formula; system; functional; remark; result
bare W(110) surface; "reaction Hf(NMe2)4 → C8H23HfN4* + H* (by C-H scission; Hf(NMe2)4 = tetrakis(dimethylamido)hafnium) at a full inhibitor layer of 1,3-diisopropylimidazol-2-ylidene (bound by IiPr → C9H15N2* + ½ H2; 1.3 per nm²), 1.48 nm² surface unit cell, gas-phase pressure of 10 Pa"; transition-state theory on r2SCAN+rVV10; "not checked against measurements; assumes that the H is carried off; with estimated vibrations"; "log10 of the net turnover frequency in s⁻¹ at 150 °C, neglecting competing reactions 0.0; log10 of the net turnover frequency in s⁻¹ at 250 °C, neglecting competing reactions -1.3; log10 of the net turnover frequency in s⁻¹ at 350 °C, neglecting competing reactions -2.1"
a-Al2O3 (7.2 OH/nm²); reaction HfCp2Me2 → Hf(C5H5)2Me* + Me* (HfCp2Me2 = bis(cyclopentadienyl)dimethylhafnium), 1.11 nm² surface unit cell, gas-phase pressure of 10 Pa; transition-state theory on optB88-vdW//r2SCAN+rVV10; "r2SCAN+rVV10 missed its lab check on sticking probabilities; includes a surface proton's move; one patch of a glass that a learned potential made; other bonds change too; the product can fall back, so it assumes a further step that takes 1 s; the slab has a lower form; with estimated vibrations"; "log10 of the net turnover frequency in s⁻¹ at 150 °C, neglecting competing reactions -5.7; log10 of the net turnover frequency in s⁻¹ at 250 °C, neglecting competing reactions -5.1; log10 of the net turnover frequency in s⁻¹ at 350 °C, neglecting competing reactions -4.8; log10 of the net turnover frequency in s⁻¹ at 450 °C, neglecting competing reactions -5.1"
bare Co(0001); "reaction CoCp2 → C10H9Co* + H* (by C-H scission; CoCp2 = bis(cyclopentadienyl)cobalt) at a full inhibitor layer of aniline (bound by aniline → C6H6N* + ½ H2; 2.0 per nm²), 1.47 nm² cell, gas at 10 Pa"; transition-state theory on optB88-vdW//r2SCAN+rVV10; "not checked against measurements; an unconfirmed saddle; assumes that the H is carried off; its electronic state is in doubt; the inhibitors move aside, over an unknown barrier; with estimated vibrations"; "log10 of the net turnover frequency in s⁻¹ at 150 °C, neglecting competing reactions -0.1; log10 of the net turnover frequency in s⁻¹ at 250 °C, neglecting competing reactions -0.1; log10 of the net turnover frequency in s⁻¹ at 350 °C, neglecting competing reactions -0.2"
a-SiO2 (4.1 OH/nm²); "reaction O-[C6H15Si]* + Hf(NMe2)4 → O-Hf(NMe2)3* + [C6H15Si]NMe2 (Hf(NMe2)4 = tetrakis(dimethylamido)hafnium) at a full inhibitor layer of butyl(dimethylamino)dimethylsilane (bound by SiMe2(nBu)(NMe2) + H* → SiC6H15* + C2H7N; 2.1 per nm²), 1.45 nm² surface unit cell, gas-phase pressure of 10 Pa"; transition-state theory on rev-vdW-DF2//r2SCAN+rVV10; "not checked against measurements; from a constrained structure, not a true saddle; one patch of a glass that a learned potential made; the separated products may be too high; the slab has a lower form; the true top may be higher; with estimated vibrations"; "log10 of the net turnover frequency in s⁻¹ at 150 °C, neglecting competing reactions -20.9; log10 of the net turnover frequency in s⁻¹ at 250 °C, neglecting competing reactions -17.9; log10 of the net turnover frequency in s⁻¹ at 350 °C, neglecting competing reactions -15.9"